{"formula": "amorphous InGaZnO4", "case": "O atom (bonded to 2 In and 1 Ga; 2.93 Å from the defect) at an O vacancy (charge 0; the missing O was bonded to 2 In and 2 Ga; nearest metals In at 1.6 Å, Ga at 2.0 Å, Ga at 2.4 Å, In at 2.6 Å and Zn at 2.9 Å)", "xc": "LAK on r²SCAN geometries", "remark": "such values missed their lab check; a learned potential made the glass", "C_Q (e²qQ/h) of ¹⁷O [MHz]": 3.97}